Simulation summary

Crystal	Case	Functional	Remark	log₁₀ of the equilibrium fractional surface coverage of the undissociated molecule at 250 °C, reactions excluded
amorphous HfO2 with 6.7 OH per nm²	tetrakis(dimethylamido)hafnium adsorbed on a full inhibitor layer of CF3C2H4SH (bound by CF3C2H4SH + OH* → C3H4SF3* + H2O; 3.3 per nm²), 1.19 nm² cell, gas at 10 Pa	transition-state theory on optB88-vdW//r2SCAN+rVV10	not checked against measurements; one patch of a glass that a learned potential made; with estimated vibrations	-5.8